Calculated properties

1. monoclinic ordered Mo₀.₇₅W₀.₂₅Se₀.₂₅S₁.₇₅ [Cm]: rVV10 energy of mixing from Mo3WS8 and Mo3WSe8 in the Imm2 structure -0.241 meV/atom